formula & space group & theory & result \\
\hline
Li2RhH4 & I4/mmm & r2SCAN meta-GGA & color coordinate L* 76; color coordinate a* -9; b* 0.00; CIELAB chroma 9 \\
Tl$_2$B$_2$Se$_7$ & C2/c & r2SCAN+rVV10 & bulk modulus K 24 GPa \\